First-principles data

When In2Se3 (space group C2) is calculated with r²SCAN+rVV10, the crystallographic density D_x is 5.96 g/cm3, the ΔE vs. competing phases is -21 meV per atom and the cohesive energy E_c is 3.35 eV atom⁻¹. Measurements on In2Se3 (P63/mmc) find a density of 5.67 g/cm³. Measurements on In2Se3 (phase not stated) find a cohesive energy of 3.05 eV per atom (heats of formation).
We ran r²SCAN+U on FeMgLuO4 (space group R3m) and found that its crystallographic density D_x is 6.26 g/cm3 and its ΔE vs. competing phases is 37 meV per atom.
When SrSi2O5 (space group Pnma) is calculated with r²SCAN+rVV10, the crystallographic density D_x is 3.43 g/cm3, the ΔE vs. competing phases is 21 meV per atom and the cohesive energy E_c is 6.40 eV atom⁻¹.
We ran r2SCAN on TaLuB4 (space group P6/mmm) and found that its crystallographic density D_x is 11.13 g/cm3, its ΔE vs. competing phases is -38 meV per atom, its cohesive energy E_c is 7.00 eV atom⁻¹ and its density of states at the Fermi energy is 0.15 per eV per atom.
We ran r²SCAN+rVV10 on 2H-WSe2 (space group P63/mmc) and found that its crystallographic density D_x is 9.15 g/cm3, its ΔE vs. competing phases is -614 meV per atom and its cohesive energy E_c is 5.21 eV atom⁻¹. Measurements on it find a density of 9.2 g/cm³ (hexagonal, 298 K) and a cohesive energy of 5.13 eV per atom (heats of formation).
When SnFe5 (space group P-3m1) is calculated with r2SCAN, the crystallographic density D_x is 8.38 g/cm3, the ΔE vs. competing phases is 52 meV per atom, the cohesive energy E_c is 4.37 eV atom⁻¹ and the density of states at the Fermi energy is 0.56 per eV per atom.
When Cu2Pb2Tl2GeSiO8 (space group P2_1) is calculated with r²SCAN+U, the crystallographic density D_x is 6.87 g/cm3 and the ΔE vs. competing phases is 47 meV per atom.
We ran r2SCAN on Mn5NiN5 (space group P4/nmm) and found that its crystallographic density D_x is 6.46 g/cm3, its ΔE vs. competing phases is 3 meV per atom, its cohesive energy E_c is 4.60 eV atom⁻¹ and its density of states at the Fermi energy is 0.21 per eV per atom.